PBEsol gives Cs2PtF6 (P-3m1) a computed smallest direct gap of 2.727 eV.

HSE06+D3(BJ) gives C₈H₆F₄ (P1̄, no. 2) a computed smallest direct gap of 4.998 eV.

GW (G0W0@r²SCAN) predicts that Ge₃Si₃N₈ (R3, no. 146) (+1.5% equibiaxial strain in (0001), other strain components zero) has a computed smallest direct gap of 4.638 eV.

HSE06 predicts that Al₃AuO₆ (P1̄, no. 2) has a computed smallest direct gap of 3.532 eV.